Simulation summary

Calculations on Y3Np2Au2In4 in Pbam, No. 55 with PBEsol yield a largest local moment of 2.18 μB, a saturation magnetisation μ_0M_s of 0.00 T, an abs(P(E_F)) of 0.0 % and an energy of the lowest non-ferromagnetic order relative to the ferromagnetic state of -30 meV per magnetic atom.